First-principles data

TiCr2 (space group Fd-3m), Sb dopant on a Cr site, 1-in-16 replacement by GGA-PBEsol → DOS within ~0.4 eV of E_F 0.804 states/eV per atom
MoCu3Se4 (space group P-43m) by GGA-PBEsol → DOS within ~0.4 eV of E_F 0.773 states/eV per atom
LaPt3PdB (space group P-31m) by GGA-PBEsol → DOS within ~0.4 eV of E_F 0.340 states/eV per atom
NiCu3 (space group P4/mmm), neutral O interstitial defect, 32-atom supercell by GGA-PBEsol → DOS within ~0.4 eV of E_F 0.731 states/eV per atom